Simulation summary

With r²SCAN, we obtain for Ti at the Hf position adjacent to Zr at the Hf position in monoclinic HfO₂ in P2₁/c (charge 0, atom: O with 1 Ti at 1.92 Å, 1 Zr at 2.09 Å and 1 Hf at 2.16 Å, 1.9 Å from the defect) a ground-state Bader charge of O of -1.23 e and a change in O Bader charge relative to the perfect crystal of 0.06 e.
Calculations on Ga at the Zr position adjacent to Hf at the Zr position in baddeleyite (ZrO₂) (charge -1, atom: O with 1 Zr at 2.02 Å, 1 Hf at 2.04 Å and 1 Ga at 2.05 Å, 2.0 Å from the defect) with r²SCAN yield a ground-state Bader charge of O of -1.29 e and a change in O Bader charge relative to the perfect crystal of 0.01 e.
With r²SCAN on r²SCAN+rVV10 geometries, we obtain for an O atom (in C5HF6O2; bonded to C, and to 2 Y of the surface) of reacted hexafluoroacetylacetone (enol) (split into C5HF6O2 (on Y) and H (on O)) on bare (111) slab of bixbyite-phase Y₂O₃ (areal coverage of 0.52 per square nanometer) (remark: other products may be lower; less sure, as electrons probably drifted into a level that the hole pulls down) a Bader charge of O with the core hole (hole charge included) of -0.75 e and an increase in the adsorbate's Bader electron population with the core hole (an overestimate of the charge transfer) of 0.27.
With r²SCAN on r²SCAN+rVV10 geometries, we obtain for an O atom (in Cl2HOV; bonded to H and V; donating an H bond to O) of the adsorbed product of the step O-VCl3* + H2O → O-VCl2(OH)* + HCl (earlier: VCl4 binds at O-H and loses Cl as HCl) on low-cristobalite SiO₂ (101) facet terminated by single silanols at 4.9/nm² (areal coverage of 0.61 per square nanometer) (remark: the product may have lower forms) a ground-state Bader charge of O of -1.12 e, a Bader charge of O with the core hole (hole charge included) of -0.74 e and an increase in the adsorbate's Bader electron population with the core hole (an overestimate of the charge transfer) of 0.21.